Simulation summary

| Formula | Case | Method | Remark | TS bond length of the H–C bond that is cleaved [Å] | Lower bound on ν_imag at the transition state [cm⁻¹] |
|---|---|---|---|---|---|
| Pt(111), with a quarter layer of O in fcc hollows (2×2) | reaction RuCp2 → C10H9Ru* + H* (dissociative adsorption), in-plane supercell area 1.07 nm² | r²SCAN+rVV10 | its electronic state is in doubt; the saddle covers only a later part of the step | 1.51 | 356 |